First-principles data

At the r²SCAN level, TbS2 (P21/c) shows a rms displacement along one axis at 0 K (Tb) of 0.034 Å and a rms displacement along one axis at 0 K (S) of 0.050 Å.

According to r2SCAN+U, Cr2(PO4)(P2O7) (C2/c) has a rms displacement along one axis at 0 K (Cr) of 0.037 Å, a rms displacement along one axis at 0 K (P) of 0.039 Å and a rms displacement along one axis at 0 K (O) of 0.057 Å.

According to r²SCAN, Ca6InO8 (Fm-3m) has a rms displacement along one axis at 0 K (Ca) of 0.046 Å, a rms displacement along one axis at 0 K (In) of 0.033 Å and a rms displacement along one axis at 0 K (O) of 0.057 Å.

At the r2SCAN+U level, Ca2NiTeO6 (P21/c) shows a rms displacement along one axis at 0 K (Ca) of 0.047 Å, a rms displacement along one axis at 0 K (Ni) of 0.039 Å, a rms displacement along one axis at 0 K (Te) of 0.028 Å and a rms displacement along one axis at 0 K (O) of 0.056 Å.

According to r²SCAN, Cu3VSe2S2 (Cmm2) has a rms displacement along one axis at 0 K (Cu) of 0.049 Å, a rms displacement along one axis at 0 K (V) of 0.039 Å, a rms displacement along one axis at 0 K (Se) of 0.042 Å and a rms displacement along one axis at 0 K (S) of 0.049 Å.

At the r2SCAN+rVV10 level, CsGdS2 (P63/mmc) shows a rms displacement along one axis at 0 K (Cs) of 0.045 Å, a rms displacement along one axis at 0 K (Gd) of 0.035 Å and a rms displacement along one axis at 0 K (S) of 0.052 Å.

At the r2SCAN+U level, K2Mn(SO4)2·2H2O (P-1) shows a rms displacement along one axis at 0 K (K) of 0.064 Å, a rms displacement along one axis at 0 K (Mn) of 0.048 Å, a rms displacement along one axis at 0 K (H) of 0.142 Å, a rms displacement along one axis at 0 K (S) of 0.046 Å and a rms displacement along one axis at 0 K (O) of 0.068 Å.

At the r²SCAN level, Sr2Sn(OH)8 (P21/c) shows a rms displacement along one axis at 0 K (Sr) of 0.042 Å, a rms displacement along one axis at 0 K (Sn) of 0.034 Å, a rms displacement along one axis at 0 K (O) of 0.065 Å and a rms displacement along one axis at 0 K (H) of 0.138 Å.